| crystal | space group | system | theory | remark | E − E(Cm order, 14% unlike pairs) [meV per atom] |
|---|---|---|---|---|---|
| Pb2Sn2HgS5 | Cm | Cm order with 38% unlike pairs | mBEEF | doubtful: it includes the strain energy of another functional's geometry | 1.066 |